Calculated properties

LDA gives magnesium zinc cadmium oxide (Mg2ZnCd2O5) [Cm, no. 8] a mixing energy relative to Mg2Zn3O5 and Mg2Cd3O5 in the Cm structure of 3.877 meV per atom.